Computed values

At the DFT-r2SCAN level, interstitially incorporated Co in amorphous Y₂Si₂O₇ (charge 0, mean over cells) (remark: a learned potential made the glass) shows a Q_Bader(Co) at the saddle point of the migration path of 0.32 e, a total magnetic moment at the transition state of migration of 1 Bohr magnetons, a distance between Co and the closest neighboring atom in the activated state of migration of 1.93 Å and a glass strain energy at the top of the migration barrier of 0.56 eV.
According to r2SCAN on r2SCAN+rVV10 geometries, a Co atom (in C11H10Co2O5; bonded to 4 C and Co, and to 2 W of the surface) of the adsorbed product of the step CCTBA → CO* + C11H10Co2O5* (CCTBA dissociates at its Co-C bond) on clean W(110) surface (coverage 0.88 per nm²) (remark: the product may have lower forms) has a ground-state QTAIM charge of Co of 0.34 e, a QTAIM charge of Co in the presence of the core hole, including the hole's charge of 0.24 e and a core-hole-induced increase in the adsorbate's Bader electron count (overestimates CT) of 0.97.
At the r2SCAN on r2SCAN+rVV10 geometries level, a surface Co atom (bonded to 9 Co, and to F of the adsorbate; 0.1 Å above the adsorbate-free surface's top heavy atom; one of 3 alike) beside adsorbed atomic F on clean Co(0001) surface (coverage 1.19 per nm²) shows a ground-state QTAIM charge of Co of 0.20 e, a QTAIM charge of Co in the presence of the core hole, including the hole's charge of 0.06 e, a ground-state spin moment localized on Co of 1.94 Bohr magnetons and a local spin moment of Co in the presence of the core hole of 0.60 Bohr magnetons.